Calculated properties

Q: What does DFT-r2SCAN give for RuIr2ZnGa2Ge2 in Pnn2?
A: The bulk elastic modulus is 177 GPa.

Q: What does DFT-r2SCAN give for CaMg₂Sb₂ in Fdd2?
A: The r2SCAN-calculated ε_inf is 9.00.